Simulation summary

In₅CuNi₄ [P4/m, tetragonal] by SevenNet-0 (machine-learned potential) => lowest optical phonon at the zone centre (negative if imaginary) 45.33 cm⁻¹
CuLaOS [P4/nmm, tetragonal], [110] axis strained uniaxially by +1.5% by PBEsol => lowest optical phonon at the zone centre (negative if imaginary) 66.74 cm⁻¹, mean electronic relative permittivity 7.608, long-wavelength refractive index (mean over directions) 2.758